Within r2SCAN+U, RaU(PO4)2 (C2/c) is found to have an electrons per atom (filled shells, U 6d) of 1.4, a band centre from the valence band top (filled shells, U 6d) of -5.20 eV, an electrons per atom (filled shells, U 5f) of 2.6, a band centre from the valence band top (filled shells, U 5f) of -0.83 eV, an electrons per atom (filled shells, P 3p) of 1.0 and a band centre from the valence band top (filled shells, P 3p) of -6.31 eV. cubic BiSr2SbO6 (Pn-3) was studied in DFT-r2SCAN, where its electrons per atom (filled shells, Sb 5p) equals 1.1, its band centre from the valence band top (filled shells, Sb 5p) equals -5.11 eV, its electrons per atom (filled shells, O 2p) equals 5.2 and its band centre from the valence band top (filled shells, O 2p) equals -2.86 eV. Within DFT-r2SCAN, orthorhombic Sn3Al2Sr3 (Cmcm) is found to have an electrons per atom (filled shells, Al 3p) of 2.3, a band centre from the Fermi level (filled shells, Al 3p) of -3.38 eV, an electrons per atom (filled shells, Sn 5s) of 1.5, a band centre from the Fermi level (filled shells, Sn 5s) of -7.36 eV, an electrons per atom (filled shells, Sn 5p) of 3.5 and a band centre from the Fermi level (filled shells, Sn 5p) of -2.29 eV. cubic Fe3V3C (Fd-3m) was studied in DFT-r2SCAN, where its electrons per atom (filled shells, V 3d) equals 3.9, its band centre from the Fermi level (filled shells, V 3d) equals -2.35 eV, its electrons per atom (filled shells, Fe 3d) equals 6.8, its band centre from the Fermi level (filled shells, Fe 3d) equals -2.83 eV, its electrons per atom (filled shells, C 2p) equals 3.4 and its band centre from the Fermi level (filled shells, C 2p) equals -4.46 eV. orthorhombic Ti4GeC2 (Cmcm) was studied in DFT-r2SCAN, where its electrons per atom (filled shells, C 2p) equals 3.4 and its band centre from the Fermi level (filled shells, C 2p) equals -3.31 eV. rhombohedral CaHfS3O12 (R3c) was studied in DFT-r2SCAN, where its electrons per atom (filled shells, Hf 5d) equals 1.7, its band centre from the valence band top (filled shells, Hf 5d) equals -4.63 eV, its electrons per atom (filled shells, S 3p) equals 1.2, its band centre from the valence band top (filled shells, S 3p) equals -6.09 eV, its electrons per atom (filled shells, O 2p) equals 4.9 and its band centre from the valence band top (filled shells, O 2p) equals -2.83 eV. Within DFT-r2SCAN, orthorhombic PtYGeSi (Cmcm) is found to have an electrons per atom (filled shells, Ge 4p) of 2.9, a band centre from the Fermi level (filled shells, Ge 4p) of -3.63 eV, an electrons per atom (filled shells, Si 3p) of 2.8 and a band centre from the Fermi level (filled shells, Si 3p) of -4.57 eV. Within r2SCAN+rVV10, tetragonal Pb2KCs2Cl7 (I4/mmm) is found to have an electrons per atom (filled shells, Pb 6p) of 1.3, an electrons per atom (filled shells, Cl 3p) of 5.6 and a band centre from the valence band top (filled shells, Cl 3p) of -2.58 eV. YPtSb (F-43m) was studied in DFT-r2SCAN, where its electrons per atom (filled shells, Y 4d) equals 2.1, its band centre from the valence band top (filled shells, Y 4d) equals -3.04 eV, its electrons per atom (filled shells, Pt 5d) equals 9.0, its band centre from the valence band top (filled shells, Pt 5d) equals -3.83 eV, its electrons per atom (filled shells, Sb 5s) equals 1.6 and its band centre from the valence band top (filled shells, Sb 5s) equals -10.19 eV. Within r2SCAN+U, Ag2Ni3(HPO4)(PO4)2 (Ima2) is found to have an electrons per atom (filled shells, Ag 4d) of 9.9, a band centre from the valence band top (filled shells, Ag 4d) of -1.91 eV, an electrons per atom (filled shells, Ni 3d) of 8.2, a band centre from the valence band top (filled shells, Ni 3d) of -3.53 eV, an electrons per atom (filled shells, H 1s) of 0.3 and a band centre from the valence band top (filled shells, H 1s) of -9.20 eV. orthorhombic C4H16Cl6N2Sn (Pnnm) was studied in r2SCAN+rVV10, where its electrons per atom (filled shells, N 2p) equals 3.5, its band centre from the valence band top (filled shells, N 2p) equals -6.86 eV, its electrons per atom (filled shells, H 1s) equals 0.6, its band centre from the valence band top (filled shells, H 1s) equals -5.02 eV, its electrons per atom (filled shells, Sn 5s) equals 1.0 and its band centre from the valence band top (filled shells, Sn 5s) equals -7.74 eV. triclinic C35H30BrFN4O4 (P1) was studied in r2SCAN+rVV10, where its electrons per atom (filled shells, N 2p) equals 3.3, its band centre from the valence band top (filled shells, N 2p) equals -5.31 eV, its electrons per atom (filled shells, Br 4p) equals 5.0, its band centre from the valence band top (filled shells, Br 4p) equals -2.49 eV, its electrons per atom (filled shells, F 2p) equals 5.3 and its band centre from the valence band top (filled shells, F 2p) equals -6.11 eV.